DFT results

## IrCl3 adsorbed on Ir(111) precovered with 7.8 Cl per nm², 1.03 nm² cell
r²SCAN+rVV10//rev-vdW-DF2 results
remark: the same calculation in rev-vdW-DF2 missed its lab check on clean surfaces; the layer rearranges into a higher form than its reference, and a lower one may exist; an adsorbed state may be short-lived; it may split as it lands; the search may have missed a lower arrangement of the layer
change in adsorption energy from the clean surface (positive if weaker): 2.67 eV

## chd adsorbed on Mo(110) precovered with 2.3 (Cp) per nm², 1.75 nm² cell, chd: 1,3-cyclohexadiene
optB88-vdW//rev-vdW-DF2 results
remark: the same calculation in rev-vdW-DF2 missed its lab check on clean surfaces; the clean surface's cell may differ in width
change in adsorption energy from the clean surface (positive if weaker): 0.40 eV